A Zn atom (bonded to 4 O; 3.86 Å from the defect) at an O vacancy holding one H (charge -1; as H on metal; the missing O was bonded to 1 In, 1 Ga and 1 Zn; nearest metals In at 1.5 Å, Ga at 1.7 Å, Zn at 1.9 Å, Zn at 3.4 Å and Zn at 3.4 Å) in low-density a-InGaZnO4 (ρ = 5.24 g/cm³) was studied in DFT-r2SCAN (remark: such values missed their lab check; a learned potential made the glass; metals trap two of the electrons, and in HSE06 such forms are almost never as stable as charge +1), where its quadrupole coupling C_Q of ⁶⁷Zn equals -22.3 MHz and its field-gradient asymmetry η equals 0.54.